DFT results

Q: What does HSE06 give for Zr incorporated on the Pd sublattice (Zr(Pd)) in orthorhombic PdSe₂ (1 in 8) (remark: doubtful: it relaxed to a cell whose proportions differ from the given one's by over 8%)?
A: The calculated gap between filled and empty levels is 0.000 eV.

Task: estimate the PBEsol result for a neutral O vacancy (next to 5 Cd and 1 Zn) in Cd3ZnO4 [Cmmm] (32-atom cell).
Answer: calculated gap between filled and empty levels 0.000 eV

Q: What does B3PW91 give for C incorporated on the As sublattice (C(As)) in Sr₃As₂ [P3̄m1] (1 in 12)?
A: The calculated gap between filled and empty levels is 1.564 eV, the net spin moment of the cell is 1 μB and the largest spin moment on one atom is 0.364 μB.

Q: What does r2SCANh give for BiRuF₆ [R3̄]?
A: The calculated gap between filled and empty levels is 1.903 eV and the largest spin moment on one atom is 0.743 μB.

Q: What does LDA give for a neutral Se vacancy (V(Se)) (site 3 of 3) in ordered MoS₁.₂₅Se₀.₇₅ [P3m1] (36-atom cell)?
A: The calculated gap between filled and empty levels is 0.019 eV.

Q: What does HSEsol give for Sb incorporated on the Sn sublattice (Sb(Sn)) in CoB₂SnO₆ [R3̄] (1 in 4)?
A: The calculated gap between filled and empty levels is 1.123 eV, the net spin moment of the cell is 11 μB and the largest spin moment on one atom is 2.721 μB.

Task: estimate the HSE06 result for the neutral Sn self-interstitial (Snᵢ) in Sn₂Ge₄SeTe₅ [Pm] (48-atom cell).
Answer: calculated gap between filled and empty levels 0.000 eV

Q: What does DD-RSH-CAM give for a neutral K vacancy in Rb2KAt3 [P-3m1] (24-atom cell)?
A: The calculated gap between filled and empty levels is 0.000 eV, the net spin moment of the cell is 1 μB and the largest spin moment on one atom is 0.160 μB.